We ran optB88-vdW on tin tetrafluoride (SnF4) [I4/mmm] (2 GPa) and found that its conduction-band effective mass is 0.53 m₀. We ran WC on ZrSiO4 [I41/amd] (+0.75% uniaxial strain along [001]) (remark: doubtful) and found that its conduction-band effective mass is 5.07 m₀. We ran PBE+D3(BJ) on Al4AsSb3 [I-42m] (-1.2% biaxial strain parallel to (001)) (remark: doubtful) and found that its conduction-band effective mass is 0.33 m₀. We ran r2SCAN+D3(BJ) on paraelectric antimony sulfide iodide (remark: doubtful: the result may have an error that comes from the set-up or the analysis) and found that its conduction-band effective mass is 0.37 m₀. When strontium titanium tin oxide (Sr2TiSnO6) [P4mm] (+2.25% biaxial strain parallel to (001)) is calculated with TPSS, the conduction-band effective mass is 2.84 m₀. When zirconium titanium oxide (ZrTi3O8) [P2/m] (+3% biaxial strain parallel to (100)) is calculated with DFT-PBEsol, the conduction-band effective mass is 0.95 m₀. When LaLuO3 [Pnma] is calculated with DFT (r2SCAN), the conduction-band effective mass is 2.04 m₀. We ran MS2 on normal spinel dimagnesium titanate [Fd-3m] (remark: doubtful) and found that its conduction-band effective mass is 2.76 m₀. We ran PW91 on Ga2PAs [P-4m2] (-0.5% biaxial strain parallel to (100)) and found that its conduction-band effective mass is 0.05 m₀. When strontium lead fluoride (Sr3PbF8) [Cmmm] is calculated with PBE+D3, the conduction-band effective mass is 0.95 m₀. When double perovskite Cs2AgInF6 (+3% axial strain along [001] at fixed cross-section) is calculated with DFT-PBEsol, the conduction-band effective mass is 0.43 m₀. When an isolated sheet of WSSe is calculated with DFT-PBEsol (remark: doubtful), the conduction-band effective mass is 0.38 m₀. When indium aluminum oxide (InAl3O6) [Cm] is calculated with LAK, the conduction-band effective mass is 0.38 m₀. When barium tin titanium oxide (Ba2SnTiO6) [Amm2] (+1.5% axial strain along [001] at fixed cross-section) is calculated with DFT-PBEsol, the conduction-band effective mass is 0.44 m₀. We ran DFT-PBEsol on Al2SnO5 [Cmcm] (+1.6% biaxial strain in the (001) plane, other dimensions held) and found that its conduction-band effective mass is 0.36 m₀. We ran PBEsol+D3(BJ) on HgZn2SeTe2 [I-4m2] and found that its conduction-band effective mass is 0.04 m₀. When cubic rubidium lead triiodide (in the unit cell of CsPbI3) is calculated with DFT (r2SCAN), the conduction-band effective mass is 0.18 m₀. When CdI2-type hafnium disulphide (+1.5% biaxial strain parallel to (0001)) is calculated with DFT (r2SCAN), the conduction-band effective mass is 0.67 m₀. We ran DFT-PBEsol on Mg2SSe [R3m] and found that its conduction-band effective mass is 0.22 m₀. In experiments on ZnS (F-43m), the electron mass is 0.34 m_e (cubic). We ran DFT-PBE on cubic zinc(II) sulfide and found that its conduction-band effective mass is 0.18 m₀. We ran PBE+D4 on As2SeTe2 [R3m] (remark: doubtful: the gap is so narrow that the bands may be inverted) and found that its conduction-band effective mass is 0.06 m₀. When indium aluminum oxide (In3AlO6) [R3] (+1.5% biaxial strain parallel to (11-20)) is calculated with DFT-PBEsol, the conduction-band effective mass is 0.20 m₀. When Hf3N2O3 [Cmcm] (-2.25% axial strain along [100] at fixed cross-section) is calculated with DFT (r2SCAN), the conduction-band effective mass is 0.90 m₀. When lead zirconium tin oxide (Pb2ZrSnO6) [Pmm2] is calculated with DFT-PBEsol, the conduction-band effective mass is 0.46 m₀.